SnCu<sub>7</sub>S<sub>8</sub> (F-43m, #216), (1 1 1)-oriented surface by r2SCAN => surface energy 0.4 J/m^2
ScTi2Ru3 (P-3m1), (20-21) surface by r2SCAN => surface energy 2.7 J/m^2
Hg<sub>3</sub>Cs<sub>2</sub>SiTe<sub>6</sub> (C2/c, #15), (1 1 0)-oriented surface by r2SCAN => surface energy 0.2 J/m^2
ZrGeTe (P4/nmm, #129), (0 0 1)-oriented surface by r2SCAN => surface energy 0.1 J/m^2
cubic lithium cesium molybdate, (1 0 0)-oriented surface by r2SCAN => surface energy 0.4 J/m^2
Pd<sub>2</sub>Li<sub>4</sub>GeTe (P-4m2, #115), (0 0 1)-oriented surface by r2SCAN+rVV10 => surface energy 0.7 J/m^2
rhodium(III) phosphate (RhPO<sub>4</sub>) (Cmcm, #63), (1 1 1)-oriented surface by r2SCAN => surface energy 1.3 J/m^2
BeMgO<sub>2</sub> (I-42d, #122), (1 0 2)-oriented surface by r2SCAN+rVV10 => surface energy 1.6 J/m^2